DFT results

- AuCu2Zn, (110) film, about 9 Å thick ({101} on the underlying tetragonal axes), with Hg for the outermost Au: HSEsol (remark: doubtful) electronic density of states near the Fermi level (within about 0.2 eV) 0.233 states/eV per atom
- tetragonal Ti$_{2}$MoSb [P4/mmm, #123], (110) surface plane, film 4.8 angstroms in thickness: HSE06 electronic density of states near the Fermi level (within about 0.2 eV) 0.868 states/eV per atom
- hexagonal TiZn$_{3}$ [P6$_{3}$/mmc, #194], (0001) surface plane, film 6.4 angstroms in thickness: vdW-DF-C09 electronic density of states near the Fermi level (within about 0.2 eV) 0.937 states/eV per atom
- tetragonal Y$_{4}$InSe$_{3}$ [I4/mmm, #139], (100) surface plane, film 14.5 angstroms in thickness: r2SCAN electronic density of states near the Fermi level (within about 0.2 eV) 0.291 states/eV per atom
- monoclinic NbMoSe$_{2}$Te$_{2}$ [Cm, #8], freestanding sheet, layer count 2: LDA+SOC electronic density of states near the Fermi level (within about 0.2 eV) 0.729 states/eV per atom
- monoclinic TaMoS$_{2}$Se$_{2}$ [P2/m, #10], freestanding sheet, layer count 3: LDA electronic density of states near the Fermi level (within about 0.2 eV) 0.554 states/eV per atom
- tetragonal La$_{2}$RhAl$_{4}$Ge$_{2}$ [I4/mmm, #139], (100) surface plane, film 4.3 angstroms in thickness: N12 electronic density of states near the Fermi level (within about 0.2 eV) 0.516 states/eV per atom
- Hf4PdCu [P4/mmm], (110) surface, 4.5 Å film: PBEsol electronic density of states near the Fermi level (within about 0.2 eV) 1.249 states/eV per atom
- orthorhombic NbVMo$_{2}$B$_{4}$ [Amm2, #38], (010) surface plane, film 4.7 angstroms in thickness: PBEsol electronic density of states near the Fermi level (within about 0.2 eV) 0.865 states/eV per atom
- Ca2CuFeO3S [P4/nmm], (100) surface, 3.7 Å film: HSE06 (remark: doubtful: the run may have ended in a false, metastable or unconverged electronic or spin state) electronic density of states near the Fermi level (within about 0.2 eV) 0.154 states/eV per atom, spin polarisation in the vicinity of the Fermi level -68.39 %
- tetragonal Ti$_{2}$TaIr [P4/mmm, #123], (110) surface plane, film 4.4 angstroms in thickness: HSE06 electronic density of states near the Fermi level (within about 0.2 eV) 0.470 states/eV per atom
- FeRh3Al2 [P4/mmm]: N12 electronic density of states near the Fermi level (within about 0.2 eV) 0.562 states/eV per atom, spin polarisation in the vicinity of the Fermi level -66.31 %, largest on-site spin moment 2.987 μB
- orthorhombic Mo$_{3}$CoNi$_{2}$Si$_{3}$ [Imm2, #44], (100) surface plane, film 5.5 angstroms in thickness: HSE12 electronic density of states near the Fermi level (within about 0.2 eV) 0.443 states/eV per atom
- trigonal Ge$_{2}$Te$_{3}$ [P-31m, #162]: HSE06 electronic density of states near the Fermi level (within about 0.2 eV) 0.306 states/eV per atom
- Y6AlTe2 [P-62m], (10-10) surface, 14.2 Å film: HSE06 electronic density of states near the Fermi level (within about 0.2 eV) 0.739 states/eV per atom
- monoclinic Ni$_{3}$Te$_{2}$Se$_{4}$ [C2/m, #12], (110) surface plane, film 10.8 angstroms in thickness: PBEsol electronic density of states near the Fermi level (within about 0.2 eV) 0.649 states/eV per atom
- Sn3Ge4C [P3m1], (11-20) surface, 4.0 Å film: r²SCAN+rVV10 electronic density of states near the Fermi level (within about 0.2 eV) 0.455 states/eV per atom
- LiInF$_{3}$, (001)-cut slab, around 13 Å in thickness, indices relative to the ordered structure's axes, outermost In exchanged for Al: r2SCAN electronic density of states near the Fermi level (within about 0.2 eV) 0.361 states/eV per atom
- monoclinic Hf$_{5}$CN$_{4}$ [C2/m, #12], (100) surface plane, film 18.5 angstroms in thickness: r²SCAN+SOC electronic density of states near the Fermi level (within about 0.2 eV) 0.267 states/eV per atom
- tetragonal Fe$_{2}$NiAs [I4/mmm, #139]: TM electronic density of states near the Fermi level (within about 0.2 eV) 0.512 states/eV per atom, average Fermi velocity 3.603 10⁵ m/s, spin polarisation in the vicinity of the Fermi level -0.77 %, largest on-site spin moment 2.599 μB
- tetragonal TaMo$_{2}$ [P4/mmm, #123], (110) surface plane, film 6.7 angstroms in thickness: r2SCAN electronic density of states near the Fermi level (within about 0.2 eV) 1.099 states/eV per atom
- tetragonal TaV$_{2}$Fe$_{3}$ [P4/mmm, #123]: r2SCAN electronic density of states near the Fermi level (within about 0.2 eV) 0.556 states/eV per atom
- monoclinic ordered Hf$_{0.5}$Zr$_{1.5}$S$_{3}$ [C2/m, #12], (010) surface plane, film 5.3 angstroms in thickness: PBEsol electronic density of states near the Fermi level (within about 0.2 eV) 0.528 states/eV per atom
- Ba2Zn [I4/mcm], (101) surface, 8.2 Å film: PBEsol electronic density of states near the Fermi level (within about 0.2 eV) 1.470 states/eV per atom